DFT results

PBE+D3(BJ) gives a 2D form of monoclinic Mg2ClBr3 (P2/m) (layer count 1) an ionization energy of 7.31 eV.
GGA-PBEsol predicts that the (100) surface of In2TeS (Pmn21) (8.5 Å film) (remark: doubtful: it includes the strain energy of another functional's geometry) has a surface energy of 0.41 J/m².
optB88-vdW gives an As dopant on a Se site (As_Se) in orthorhombic antimony selenoiodide (Pnma) (substitution level 1/8) (remark: doubtful) a net spin moment of the cell of 0.497 μB and a largest spin moment on one atom of 0.135 μB.
PW91 gives a rhombohedral yttrium oxide(0001) slab (R-3c) (t_film = 7.6 Å) an electron affinity of 1.53 eV. Measurements on Y2O3 (Ia-3) find an electron affinity of 1.84 eV.
rVV10 predicts that a Bi dopant on a Te site (Bi_Te) (next to 3 W) in trigonal HfWS2Te2 (P3m1) (substitution level 1/8) has a substitution energy of 1.10 eV.
r²SCAN predicts that a trigonal Al2SrSi2(11-20) slab (P-3m1) (t_film = 10.4 Å) has an electron affinity of 3.43 eV.
GGA-PBE gives a tetragonal tin monophosphide(100) slab (t_film = 9.7 Å) a calculated band gap of 0.00 eV.
LDA gives a tetragonal Ta2ZrC3(001) slab (I4/mmm) (t_film = 20.3 Å) (remark: doubtful: it includes the strain energy of another functional's geometry) a surface energy of 2.15 J/m².